compound & space group & case & theory & remark & result \\
\hline
ordered Al$_{0.25}$Ga$_{0.75}$H$_3$ & R-3m & - & LDA (VWN) & doubtful: it includes the strain energy of another functional's geometry & ΔH$_{mix}$ relative to AlH$_3$ (Fd-3m) and GaH$_3$ (Fd-3m) 10.07 meV atom⁻¹ \\
AsGa$_3$In$_3$P$_5$ & Cm & - & DFT-r2SCAN & doubtful: it includes the strain energy of another functional's geometry & enthalpy of formation -0.40 eV atom⁻¹ \\
HfS$_4$Sn & P-3m1 & - & GLLB-SC & - & computed widest band gap in the vicinity of the Fermi level 1.896 eV; computed energy gap between occupied and unoccupied states 1.896 eV \\
ordered Cs$_{0.5}$K$_{0.5}$HF$_2$ & I422 & (100) slab, t$_{film}$ = 14.8 Å & DFT-PBEsol & doubtful: the cells may differ in a second way, such as a distortion that only some of them made, so their differences needn't come from the stated change & CBM depth below vacuum 1.12 eV \\
CO$_2$V$_2$ & I-4m2 & - & PBE+D3(BJ) & - & electronic density of states near the Fermi level (within about 0.2 eV) 0.760 states/eV per atom; spin polarization around the Fermi energy 46.46 %; maximum local spin moment 0.384 μ_B \\
HfN$_3$Zr$_2$ & Immm & - & DFT-PBEsol & - & enthalpy of formation -1.98 eV atom⁻¹ \\
MgIn2TiN4 & P-6m2 & - & DFT-PBEsol & - & computed energy band gap 0.43 eV \\
Mo$_2$N$_3$Ta & Pmm2 & - & DFT-PBE & - & lattice parameter a 2.902 angstrom; cell parameter along the b axis 8.604 angstrom; lattice parameter c 5.029 angstrom \\
CGe$_2$O$_2$ & I-4m2 & free-standing 2D crystal, thickness 1 layer & SevenNet-0+D3(BJ) (machine-learned potential) & - & enthalpy of formation -0.61 eV atom⁻¹ \\
AgCo$_2$LiO$_4$ & C2/m & (010) slab, t$_{film}$ = 5.7 Å & DFT-PBEsol & doubtful: the gap is so narrow that the bands may be crossed or inverted & computed energy band gap 0.13 eV \\
ZrO$_2$ (zirconia) & Pca2$_1$ & (100) slab, t$_{film}$ = 10.6 Å & DFT-PBE & doubtful: the cells may differ in a second way, such as a distortion that only some of them made, so their differences needn't come from the stated change & ionization energy 7.07 eV \\
zinc-blende Si$_{0.5}$Ge$_{0.5}$ & - & (110) slab, slab thickness 5.9 Å, H-passivated & DFT-PBEsol & - & computed E$_g$^dir 1.439 eV \\